At the rMS-RPBEl level, W4Ir3RhCo2 [C2] (on the lattice of Ru4Ir3RhCo2) shows a density of states within about 0.2 eV of the Fermi level of 0.738 states/eV per atom.